aluminium nitride (AlN), complex formed by a boron-on-aluminum substitution and a sulfur-on-nitrogen substitution, charge 0, spin 1/2, about Cs symmetry, nucleus: Al with 4 N at 1.90 to 1.93 Å, 3.12 Å from the atom with the most spin, mean of 2 alike by DD-PBE0 on HSE06 geometries (remark: this charge is never the stable one; the sign means little, as η is near 1) => quadrupole coupling eQVzz/h of ²⁷Al -1.51 MHz
α-Al2O3 (space group R-3c), interstitial Ni, charge +2, spin 1, about S6 symmetry, nucleus: Al with 6 O at 1.83 to 2.03 Å, 3.69 Å from the atom with the most spin, mean of 6 alike by r2SCAN on HSE06 geometries => quadrupole coupling eQVzz/h of ²⁷Al 2.62 MHz, net spin on the atom (in its Voronoi cell) 0.002 electrons